compound, symmetry, functional, calculated smallest direct gap [eV]
trigonal ZrAs2O6F2, No. 164, evGW0@r2SCAN, 7.316